## α-quartz SiO2, sodium–carbon complex (Na_i–C_Si), charge +1, atom: C with 4 O at 1.36 to 1.43 Å, part of the defect
PBEsol ΔSCF on r2SCAN geometries results
remark: such values missed their lab check
C 1s core-level binding energy shift relative to substitutional C on the Si site in charge state 0: 1.00 eV